According to rev-vdW-DF2//r2SCAN+rVV10, the reaction O-H* + Zr(NEtMe)4 → O-Zr(NEtMe)3* + HNEtMe (first ligand exchange) on hydroxylated monoclinic ZrO2(-111) with 4.5×10¹⁴ cm⁻² bridging OH groups (surface cell area 1.33 nm²) (remark: not checked against measurements) has a reactant adsorption energy (negative if bound) of -1.75 eV, an energy change on going from the separated reactants to the separated products of -1.99 eV, a reaction energy at the most stable site found, from separated reactants to separated products of -2.69 eV, a reaction energy ΔE, separated reactants → adsorbed products (before desorption) of -2.51 eV and a desorption energy of the volatile product of 0.52 eV.

At the ωB97X-D3(BJ) level, gaseous SnCl2(NMe2)⁻ (singlet, anion of: dichloro(dimethylamido)tin) shows a length of the shortest bond between central Sn and ligand Cl of 2.467 Å, a longest centre–ligand distance r_max(Sn–Cl) of 2.503 Å, a Sn–N interatomic distance of 2.088 Å, a Cl–Sn–Cl interatomic angle of 96 degrees and a ∠Cl–Sn–N of 95 degrees.